First-principles data

LAK run on monoclinic Ba5Se2S2Te (space group Cm, no. 8) (remark: doubtful: it includes the strain energy of another functional's geometry) finished: formation energy referenced to the I4/m phases of Ba5Se4Te and Ba5S4Te = 4.062 meV/atom